Bi3SbTe3 (P21/m, monoclinic) was studied in HSE06, where its mean first-shell distance at the Te site equals 3.186 Å. C4H4N6Te5 (P21/c, monoclinic) was studied in HSE06+D3, where its mean first-shell distance at the Te site equals 2.459 Å. Te2I (C2/m) was studied in rev-vdW-DF2, where its mean first-shell distance at the Te site equals 2.984 Å. Within HSE06, Ca2SiTe4 (P21/m, monoclinic) is found to have a mean first-shell distance at the Te site of 2.497 Å. Within r2SCAN, W2Te (C2/m, monoclinic) is found to have a mean first-shell distance at the Te site of 2.823 Å. C2HgN2Te2 (C2/m, monoclinic) was studied in HSE06+D3, where its mean first-shell distance at the Te site equals 2.025 Å.